| crystal | symmetry | case | theory | calculated widest band gap in the vicinity of the Fermi level [eV] | calculated energy gap between occupied and unoccupied states [eV] |
|---|---|---|---|---|---|
| Cd5ZnSe5Te | P3 | Cl substituting for Se (site 2 of 3), 1 in 15 | hybrid DFT (HSE06) | 1.476 | 0.000 |